Simulation summary

[r²SCAN+rVV10] C18H48GeSi3Sn (space group R3, rhombohedral): nearest-neighbour C–H distance = 1.09 angstrom, nearest-neighbour Si–C distance = 1.88 angstrom, nearest-neighbour Sn–C distance = 2.19 angstrom, nearest-neighbour Ge–Si distance = 2.38 angstrom
[r²SCAN shifted to the HSE06 gap] K4RuO5 (space group C2): long-wavelength refractive index = 1.88, optical permittivity ε_opt = 3.53, n at 589 nm = 1.98, long-wavelength birefringence = 0.190, birefringence value (Δn) at λ = 589 nm = 0.287, direct absorption edge (α = 1 μm⁻¹) = 2.69 eV
[r2SCAN] F4La2Se (space group P4_2/mnm, tetragonal): principal EFG component V_zz at the F site = -4.22 ×10²¹ V/m², EFG asymmetry parameter η at the F site = 0.42
[r2SCAN] CaLa2Ag6 (space group P6/mmm): ΔE_f = -0.27 eV/atom
[r²SCAN+rVV10] bismuth sulfide Bi3S4 (space group R-3m, rhombohedral): electronic DOS at the Fermi energy = 0.32 per eV per atom
[r2SCAN] GdO7SbY2 (space group Cmcm, orthorhombic): CBM effective mass = 0.62 m0
[r²SCAN+SOC] lanthanum thorium oxide La2Th2O7 (space group P-4m2, tetragonal): spin splitting of the valence band = 30 meV, VB spin-splitting coefficient α = 0.07 eV Å, conduction-band spin splitting = 0.00 meV
[r2SCAN] Li3Ca2NpS6 (space group C2/m): hole effective mass m_h* at 2° from [001] = 2.2 m0, hole eff. mass (b direction) = 26 m0
[r2SCAN] Sc-Pt-In compound ScPtIn (space group Pnma, orthorhombic): ħω_p (intraband, unscreened) = 3.58 eV, smallest principal Drude plasma energy ħω_p = 3.04 eV, energy of the lowest plasmon mode = 12.17 eV, solar-weighted absorptance of an optically thick sample = 43 %, visible light transmission (VLT) through a 10 nm film = 26 %, width of the hyperbolic frequency range = 0.00 eV
[r²SCAN shifted to the HSE06 gap] C6CoCs2KN6 (space group P2_1/c, monoclinic): direct absorption edge (α = 1 μm⁻¹) = 6.98 eV, calculated absorption onset relative to the band gap = 0.06 eV, direct absorption edge (α = 10 μm⁻¹) = 7.78 eV, direct optical absorption coefficient α at λ = 589 nm = 0.00 per μm, ideal PCE at 0.5 μm absorber thickness (direct transitions only) = 0.0 %
[r2SCAN] Hf-Ir-Ga compound Hf4IrGa3 (space group Pmm2, orthorhombic): calculated band gap with SOC = 0.00 eV
[r²SCAN+rVV10] As4Ba3P2Sr3 (space group P-62m, hexagonal): occupation n_5p per Ba atom = 6.0, occupied Ba 5p band centre relative to the VBM = -13.00 eV, occupation n_4s per As atom = 1.8, occupied As 4s band centre relative to the VBM = -9.62 eV, occupation n_4p per As atom = 4.4, occupied As 4p band centre relative to the VBM = -1.62 eV
[r2SCAN] Ba-Sr-Zn compound BaSrZn4 (space group Imm2, orthorhombic): lightness in the CIE L*a*b* color space = 82, CIE a* = -1, b* value = -1, C* = 1
[r²SCAN+rVV10] C5H9O4PS (space group Pna21): effective electron mass in the c direction = 2.1 m0, effective mass of electrons along the crystallographic b axis = 3.4 m0, electron effective mass along [100] = 6.4 m0
[r2SCAN] Co-Sn compound Co3Sn4 (space group C2/m, monoclinic): Co 3d contribution to N(E_F) in states per eV per Co atom = 0.77, Sn 5s contribution to N(E_F) in states per eV per Sn atom = 0.038, Sn 5p contribution to N(E_F) in states per eV per Sn atom = 0.21
[HSE06] O7P2Re (space group P-1, triclinic): calculated smallest valence-to-conduction band separation at the same k-point = 3.41 eV
[r2SCAN] Sc-Mg compound ScMg2 (space group I4/mmm, tetragonal): ε_2^inter(0.5 eV) = 32, ε_2^inter(0.75 eV) = 30, ε_2^inter(1 eV) = 41, ε_2^inter(1.25 eV) = 32, ε_2^inter(1.5 eV) = 20, ε_2^inter(2 eV) = 13
[r2SCAN] magnesium scandium protactinium nitride Mg2ScPaN4 (space group P2/m, monoclinic): nearest-neighbour Pa–N distance = 2.22 angstrom, nearest-neighbour Sc–N distance = 2.23 angstrom, nearest-neighbour Mg–N distance = 2.29 angstrom
[r2SCAN] F6KSe (space group R-3m, rhombohedral): ab-plane effective electron mass = 7.6 m0, effective electron mass in the c direction = 6.6 m0
[r2SCAN] lithium neptunium titanium sulfide Li3NpTi2S6 (space group P-1, triclinic): ΔE_f = -1.69 eV/atom
[r2SCAN] Sr-Mg-Au-Ga compound SrMgAuGa2 (space group Imm2, orthorhombic): electronic DOS at the Fermi energy = 0.40 per eV per atom
[r²SCAN+U+rVV10] potassium magnesium cobalt chloride KMgCoCl6 (space group P312, trigonal): atomic volume = 25.0 Å³/atom
[r2SCAN] Y-Fe-Ni compound Y2FeNi9 (space group Cmmm, orthorhombic): average QTAIM charge of Y = 1.73 e, average QTAIM charge of Fe = 0.16 e, average QTAIM charge of Ni = -0.40 e
[r²SCAN+rVV10] cesium potassium copper antimonide CsK4CuSb2 (space group R-3m, rhombohedral): energy above the convex hull = 10 meV per atom, cohesive energy (E_coh) = 2.27 eV/atom, calculated density = 3.41 g/cc, formation energy E_f calculated with spin–orbit coupling (SOC) = -0.497 eV/atom